Simulation summary

HSE06 on r²SCAN+rVV10 geometries gives an unsupported (010) nanosheet comprising 6 cationic layers of m-ZrO$_2$ (P21/c) (with 1 HCl taken up on each face per 27 Å² cell) (remark: not checked against measurements; sensitive to the arrangement of H; the k-mesh can miss a band edge) an electron affinity from the bulk CBM, averaged over both surfaces of 3.87 eV.
r²SCAN+rVV10 predicts that an unsupported (011) nanosheet comprising 8 cationic layers of m-HfO$_2$ (P21/c) (with 1 × (O replaced by NH) on each face per 37 Å² cell) (remark: not checked against measurements; sensitive to the arrangement of H; the k-mesh can miss a band edge) has an electron affinity from the bulk CBM, averaged over both surfaces of 1.85 eV.